La$_2$MnAlO$_6$ [No. 123], at 4 GPa
functional: DFT-PBE
volume change: -2.093 %

PbSi$_7$C$_4$Ge$_4$ [No. 156], at 5 GPa
functional: DFT-PBEsol
volume change: -5.808 %

ZnSiPBi [No. 160], at 0.5 GPa
functional: DFT-PBE
volume change: -1.010 %

silicon carbide (SiC) [No. 194], at 8 GPa
functional: rev-vdW-DF2
volume change: -13.93 %